r2SCAN predicts that Pd7AuTe2 [I4/mmm] has an electronic DOS at the Fermi energy of 0.62 per eV per atom. r2SCAN gives Mg₂ZrZn [Pmma] an electronic DOS at the Fermi energy of 0.40 per eV per atom. r2SCAN gives Ca₂Pd₆Te [C2/m] an electronic DOS at the Fermi energy of 0.53 per eV per atom. r2SCAN predicts that TaAu₂Zn [P4/mmm] has an electronic DOS at the Fermi energy of 0.62 per eV per atom. r2SCAN predicts that Co₂₅Ni₄ [I-43m] has an electronic DOS at the Fermi energy of 0.96 per eV per atom. r2SCAN predicts that Ag₁₂Au₆Al [R-3] has an electronic DOS at the Fermi energy of 0.31 per eV per atom. r2SCAN gives Zr₂PdSi₂ [C2/m] an electronic DOS at the Fermi energy of 0.42 per eV per atom. r2SCAN predicts that Ba₃Pt₂Zn₃ [Cmcm] has an electronic DOS at the Fermi energy of 0.57 per eV per atom. r2SCAN gives NiCo₂MnTe₆ [R3] an electronic DOS at the Fermi energy of 0.37 per eV per atom. r2SCAN gives MgTiPt [P-3m1] an electronic DOS at the Fermi energy of 0.55 per eV per atom. r2SCAN gives Ti₆In₂H [Fm-3m] an electronic DOS at the Fermi energy of 0.75 per eV per atom. r2SCAN predicts that Na₂Li₃IrO₆ [C2/m] has an electronic DOS at the Fermi energy of 0.34 per eV per atom. r2SCAN gives MnPt₂Al₈ [Immm] an electronic DOS at the Fermi energy of 0.29 per eV per atom. r2SCAN predicts that Mg4Pt [Pbam] has an electronic DOS at the Fermi energy of 0.38 per eV per atom. r2SCAN predicts that Ca₆Al₂Bi [Immm] has an electronic DOS at the Fermi energy of 0.63 per eV per atom. r2SCAN predicts that La₅In₂ [Ibam] has an electronic DOS at the Fermi energy of 0.95 per eV per atom.